Ge2Sn2STe3 (Pmmm, #47); PET-MAD-S 1.6 (machine-learned potential); heat of formation -0.1 eV/atom